- Ag5Sn (R32), on the lattice of Pd5Sn: PBEsol intrinsic resistivity at 300 K 5.6 micro-ohm cm
- MgCdZnO3 (P3m1), +1.5% uniaxial strain along [1-100], other dimensions held: r²SCAN average nearest-neighbour interatomic distance 2.004 Å, smallest first-neighbour distance of oxygen 1.948 Å, maximum first-shell bond length around oxygen 2.214 Å
- Cd$_{6}$PbTe$_{7}$ (R3m, #160): PET-OMat-S (machine-learned potential) (remark: without LO-TO splitting) maximum zone-center phonon frequency (no LO-TO splitting) 143 cm^-1
- Mg$_{2}$HgPb (Fm$\bar{3}$m, #225), with the lattice vectors of Mg$_{2}$HgGe: r²SCAN average nearest-neighbour interatomic distance 2.954 Å, average nearest-neighbor distance at the 8-coordinate Pb site 2.954 Å